At the r2SCAN ΔSCF level, an Al atom (bonded to 3 O at 1.72 to 1.77 Å and 1 C at 1.89 Å; bonded to the added C; 2.8 Å into the amorphous Al2O3 from the electrode's outer plane) at C on O's site (0.9 Å outside the electrode's outer plane) in a stack of Mo(110)/a-Al₂O₃/Mo(110) MIM structure with 6.2 added oxygen atoms per nm² (remark: atoms' shifts narrowly missed their lab check; one small model of the interface; the stack has a lower, rebuilt form; includes a wider rearrangement of the stack; atoms move off their sites; the oxide's binding energies are probably too high) shows a Fermi-level-referenced Al 2p binding energy (calibrated with one measured line) of 73.56 eV.